## LiTlO2 [P-3m1]
r2SCAN+rVV10 results
volume: 12.2 Å³ per atom